Simulation summary

Task: estimate the DFT-r2SCAN result for Si: silicon with 1 B and 2 P added, and 2 Si removed, in charge state +1, structure 8a707e.
Answer: ΔE vs. initial structure -1.87 eV